{"compound": "SrAuP", "space_group": "Cmc2_1, orthorhombic", "method": "DFT-PBEsol", "cell volume per atom [Å3/atom]": 23.9}
{"compound": "Sc2CoRuC4", "space_group": "P-4m2", "method": "r2SCAN+rVV10", "cell volume per atom [Å3/atom]": 10.8}